| Formula | Case | Functional | Remark | Core-level C 1s binding energy (from the vacuum level of the adsorbate-free surface, calibrated to one measured line) [eV] |
|---|---|---|---|---|
| hydroxylated α-cristobalite SiO₂(101) (single silanols, 4.9 OH/nm²) | C atom (in a molecule with no bond to the surface; bonded to N and 2 C; C-N 1.37 Å, C-C 1.40 to 1.41 Å) of intact adsorbed benzotriazole, coverage 0.61 per nm² | r2SCAN ΔSCF on r2SCAN+rVV10 geometries | its lab check passed, but had no case like this | 291.35 |